Calculated properties

* reaction of CH3C(O)OOH with Ge(GeH3)(OGeH3)3 in water to give CH3COOH and Ge(OGeH3)4, undissociated solutes at 1 mol L⁻¹ in pure water, no explicit solvent molecules: PBE0-D3(BJ)/SMD//B3LYP-D4 (remark: checked against only a few measurements) G(products) − G(reactants) at 25 °C -353.3 kJ mol⁻¹
* HF(aq) + Ga(OH)2(NHGaCl2(H2O))(H2O)(aq) → Ga(OH)2(NH2)(H2O)(aq) + GaFCl2(H2O)(aq), undissociated solutes at 1 mol L⁻¹ in pure water, no explicit solvent molecules: ωB97M-V/SMD//B3LYP-D4 (remark: checked against only a few measurements; the continuum hydrates HF too weakly) G(products) − G(reactants) at 25 °C -36.0 kJ mol⁻¹, electronic reaction energy -17.2 kJ mol⁻¹
* reaction of H2O with Si(OH)3(CH2SiF3) in water to give Si(OH)3(CH3) and SiF3(OH), undissociated solutes at 1 mol L⁻¹ in pure water, no explicit solvent molecules: DLPNO-CCSD(T)/CBS//B3LYP-D4 plus ωB97M-V/SMD solvation (remark: checked against only a few measurements) G(products) − G(reactants) at 25 °C -87.0 kJ mol⁻¹
* the aqueous reaction SiF3(SiH3) + S(O)2(OH)(OOH) → SiF3(OSiH3) + H2SO4, undissociated molecules at 1 mol/L in pure water, no explicit solvent: ωB97M-V/SMD//B3LYP-D4 (remark: checked against only a few measurements) G(products) − G(reactants) at 25 °C -556.0 kJ mol⁻¹, electronic reaction energy -563.4 kJ mol⁻¹
* conversion of H3PO4 and Cd(OH)(SH)(H2O)2 to P(O)(OH)2(OCd(OH)(H2O)2) and H2S in aqueous medium, undissociated solutes at 1 mol L⁻¹ in pure water, no explicit solvent molecules: ωB97M-V/C-PCM//B3LYP-D4 (remark: checked against only a few measurements) G(products) − G(reactants) at 25 °C 10.8 kJ mol⁻¹
* reaction of H2O2 with SiF(OH)(OSiH3)2 in water to give SiF(OH)(OOH)(OSiH3) and SiH3(OH), undissociated solutes at 1 mol L⁻¹ in pure water, no explicit solvent molecules: PBE0-D3(BJ)/SMD//B3LYP-D4 (remark: checked against only a few measurements) G(products) − G(reactants) at 25 °C 36.8 kJ mol⁻¹
* reaction of H2O with Hf(OH)3(NHHfF3) in water to give Hf(OH)3(NH2) and HfF3(OH), undissociated solutes at 1 mol L⁻¹ in pure water, no explicit solvent molecules: PBE0-D3(BJ)/SMD//B3LYP-D4 (remark: checked against only a few measurements) G(products) − G(reactants) at 25 °C -54.1 kJ mol⁻¹
* the aqueous reaction H2O2 + Hf(OH)3(NHHfF3) → HfF3(OOH) + Hf(OH)3(NH2), undissociated molecules at 1 mol/L in pure water, no explicit solvent: PBE0-D3(BJ)/SMD//B3LYP-D4 (remark: checked against only a few measurements) G(products) − G(reactants) at 25 °C -50.4 kJ mol⁻¹
* reaction of NH2OH with SiH(OH)2(SiH3) in water to give SiH(OH)2(ONH2) and SiH4, undissociated solutes at 1 mol L⁻¹ in pure water, no explicit solvent molecules: LC-ωPBE-D3(BJ)/SMD//B3LYP-D4 (remark: checked against only a few measurements) G(products) − G(reactants) at 25 °C -102.8 kJ mol⁻¹
* the aqueous reaction H3PO4 + Ge(GeH3)3(OGeH3) → P(O)(OH)2(OGe(GeH3)3) + GeH3(OH), undissociated molecules at 1 mol/L in pure water, no explicit solvent: LC-ωPBE-D3(BJ)/SMD//B3LYP-D4 (remark: checked against only a few measurements) G(products) − G(reactants) at 25 °C -22.6 kJ mol⁻¹
* reaction of HOCl with Ge(GeH3)4 in water to give HCl and Ge(GeH3)3(OGeH3), undissociated solutes at 1 mol L⁻¹ in pure water, no explicit solvent molecules: PBE0-D3(BJ)/SMD//B3LYP-D4 (remark: checked against only a few measurements) G(products) − G(reactants) at 25 °C -228.9 kJ mol⁻¹
* the aqueous reaction H2O + Si(OH)3(OSc(OH)2(H2O)) → Si(OH)4 + Sc(OH)3(H2O), undissociated molecules at 1 mol/L in pure water, no explicit solvent: PBE0-D3(BJ)/SMD//B3LYP-D4 (remark: checked against only a few measurements) G(products) − G(reactants) at 25 °C 20.3 kJ mol⁻¹
* the aqueous reaction H2O + C6H8O3Si (SMILES O[Si](O)(O)c1ccccc1) → Si(OH)4 + C6H6 (SMILES c1ccccc1), undissociated molecules at 1 mol/L in pure water, no explicit solvent: ωB97M-V/C-PCM//B3LYP-D4 (remark: checked against only a few measurements) G(products) − G(reactants) at 25 °C -113.7 kJ mol⁻¹
* the aqueous reaction H15FSi10 (SMILES F[Si]12[SiH2][SiH]3[SiH2][SiH]([SiH2][SiH]([SiH2]3)[SiH2]1)[SiH2]2) + HOCl → HCl + H15FOSi10 (SMILES F[Si]12O[SiH2][SiH]3[SiH2][SiH]([SiH2][SiH]([SiH2]3)[SiH2]1)[SiH2]2), undissociated molecules at 1 mol/L in pure water, no explicit solvent: LC-ωPBE-D3(BJ)/SMD//B3LYP-D4 (remark: checked against only a few measurements) G(products) − G(reactants) at 25 °C -407.6 kJ mol⁻¹